First-principles data

## 4H-SiC (P63mc, No. 186), H in an interstitial position adjacent to a C vacancy, h configuration on the C sublattice, M(q = +2) = 1 μ_B, M(q = +1) = 0 μ_B, with the q = +1 state metastable
HSE06 results
remark: one charge is never the lowest (negative U); such values missed their lab check
ΔE_rel at q = +2, initial geometry q = +1: 0.71 eV
Huang–Rhys factor on the q = +2 potential energy surface, starting from the q = +1 structure: 17
effective vibrational quantum ħΩ at charge +2 along the generalized coordinate Q between charge states +2 and +1: 38 meV
ΔE_rel at q = +1, initial geometry q = +2: 0.64 eV
Huang–Rhys factor on the q = +1 potential energy surface, starting from the q = +2 structure: 14
effective vibrational quantum ħΩ at charge +1 along the generalized coordinate Q between charge states +2 and +1: 41 meV